HSE predicts that KHBr2 in P6_3/mmc has a mean electron effective mass of 0.43 m_e.
GGA-PBEsol predicts that the (100) surface of BaPd2Ga in Pmmn (8.7 Å film) has a work function of 3.21 eV.
N12 gives the (010) surface of Co6Ga5Al in Cmmm (6.0 Å film) (remark: doubtful: it includes the strain energy of another functional's geometry) a surface energy of 1.88 J/m2.
vdW-DF3-opt2 gives BaLa3Te4 in Cmmm a density of states within about 0.4 eV of the Fermi level of 0.681 states/eV per atom.